{"compound": "(101̄0)-oriented RuCuZn₂ surface", "space_group": "R3̄m", "system": "7.7 Å thick film", "method": "PBEsol", "DOS near EF (about ±0.2 eV) [states/eV per atom]": 0.610}
{"compound": "La₃NiIn₃Ge₂", "space_group": "P6̄2m", "method": "optB88-vdW", "DOS near EF (about ±0.2 eV) [states/eV per atom]": 0.578}